Calculated properties

[HSE06] ZnSnP1.25Sb0.75 (I-42d), random solid solution: gaps to the conduction edge at other points (zone-boundary point k = (0.5, 0.5, 0)) = 1.20 eV, gaps to the conduction edge at other points (near k = (0, 0, 0.69)) = 1.43 eV, gaps to the conduction edge at other points (zone-boundary point k = (0, 0, 1)) = 1.46 eV
[HSE06] GeS0.375Se0.625 (Pnma), random alloy: gaps to the conduction edge at other points (near k = (0, 0.36, 0)) = 1.51 eV, gaps to the conduction edge at other points (near k = (0, 0.48, 0.09)) = 1.56 eV, gaps to the conduction edge at other points (near k = (0, 0.38, 0.22)) = 1.57 eV